DFT results

rev-vdW-DF2 gives the reaction Ta((CH3)3CN)(HN(CH3)2)(N(CH3)2)2(NH2)* → Ta((CH3)3CN)(N(CH3)2)2(NH2)* + HN(CH3)2* on N-terminated ε-TaN(10-11) (remark: the barrier may be too low, as DFT didn't follow the whole path) a stretched Ta-N bond length in the TS geometry (bond breaking) of 2.90 Å, a transition-state imaginary-mode wavenumber with immobile slab atoms, sign dropped of 28 cm-1, a total net Bader charge of the adsorbed species in the TS geometry of -0.49 e and a zero-point energy correction to the forward activation energy of -0.02 eV.